Simulation summary

| crystal | space group | theory | result |
|---|---|---|---|
| tetragonal ScAgSn2 | P4/mmm, no. 123 | DFT (PBEsol) | ρλ perpendicular to the c-axis 13.85 10⁻¹⁶ Ω m²; ρ0λ along c 9.931 10⁻¹⁶ Ω m²; Poisson's ratio (Voigt–Reuss–Hill average) 0.369; longitudinal sound velocity vl (polycrystalline) 3.795 km/s; S-wave velocity of the polycrystalline material 1.727 km/s; Debye temperature (elastic) 210.5 K |
| tetragonal VRh2Pt | P4/mmm, no. 123 | DFT (PBEsol) | ρλ perpendicular to the c-axis 8.282 10⁻¹⁶ Ω m²; ρ0λ along c 9.057 10⁻¹⁶ Ω m²; Poisson's ratio (Voigt–Reuss–Hill average) 0.261; longitudinal sound velocity vl (polycrystalline) 6.062 km/s; S-wave velocity of the polycrystalline material 3.450 km/s; Debye temperature (elastic) 478.3 K |
| rhombohedral YTaN2 | R-3m, no. 166 | DFT-LDA | ρλ perpendicular to the c-axis 9.091 10⁻¹⁶ Ω m²; ρ0λ along c 14.37 10⁻¹⁶ Ω m² |
| AgPdCuSn | I-4m2 | DFT (r2SCAN) | ρλ perpendicular to the c-axis 9.339 10⁻¹⁶ Ω m²; ρ0λ along c 8.720 10⁻¹⁶ Ω m² |